{"formula": "Zn12As7Te2", "sg": "P1", "xc": "DFT-r2SCAN", "bulk modulus K [GPa]": 58}
{"formula": "NbTe₂Se₂ (0 1 0)", "sg": "#15", "xc": "r2SCAN+rVV10", "surface formation energy [J/m^2]": 0.25}